Simulation summary

When the reaction HI(g) → I(surface) + 1/2 H2(g) on initially bare Ge(100), with buckled dimers (p(2×2)), after adsorbing 4.7 I per nm² (1.28 nm² cell) is calculated with RPBE//r2SCAN+rVV10 (remark: r2SCAN+rVV10 missed its lab check on metals), the cumulative average reaction energy up to this coverage, starting from zero is -1.03 eV.

We ran (RPA+rSE)@PBEsol//r2SCAN+rVV10 on the reaction 1/2 I2(g) → I(surface) on silicon (100) surface, initially bare with p(2×2) buckled dimers, with 10.2 × 10¹⁴ I atoms/cm² adsorbed (simulation cell with a 1.18 nm² cross-section parallel to the surface) (remark: r2SCAN+rVV10 missed its lab check on metals; a rebuilt layer, which a real surface needn't reach) and found that its cumulative average reaction energy up to this coverage, starting from zero is -1.27 eV.

When the reaction Cl(g) → Cl(surface) on initially bare 4H-SiC(11-20), after adsorbing 3.7 Cl per nm² (1.07 nm² cell) is calculated with rev-vdW-DF2//r2SCAN+rVV10 (remark: r2SCAN+rVV10 missed its lab check on metals), the cumulative average reaction energy up to this coverage, starting from zero is -3.57 eV.

When the reaction HI(g) → I(surface) + 1/2 H2(g) on Nb(110) surface carrying 4.3 adsorbed iodine atoms per nm², with no termination before adsorption (simulation cell with a 0.92 nm² cross-section parallel to the surface) is calculated with r2SCAN+rVV10 (remark: this method missed its lab check), the cumulative average reaction energy up to this coverage, starting from zero is -3.15 eV.

When the reaction HF(g) → HF(surface, split or whole) on initially bare α-Al2O3(1-102), after adsorbing 12.3 HF per nm² (1.22 nm² cell) is calculated with (RPA+rSE)@PBEsol//r2SCAN+rVV10 (remark: not checked against measurements; a rebuilt layer, which a real surface needn't reach), the cumulative average reaction energy up to this coverage, starting from zero is -1.70 eV.